Computed values

crystal & symmetry & system & theory & remark & result \\
\hline
monoclinic ordered PdSi$_{0.5}$Ge$_{0.5}$ & P2$_{1}$/c & 2 + 2 superlattice & DFT (PBEsol) & - & cell volume per atom 15.2 Å³/atom \\
tetragonal NbMo$_{3}$ & P4/mmm & - & PBE+SOC & - & calculated electronic band gap 0.00 eV \\
monoclinic LiCuClBr & Pm & 2 + 2 superlattice & PBE+D3 & doubtful: it includes the strain energy of another functional's geometry & formation energy from the elements -1.27 eV/atom \\
Cd4S3Se & Amm2 & - & DFT (PBE) & - & formation energy from the elements -0.63 eV/atom \\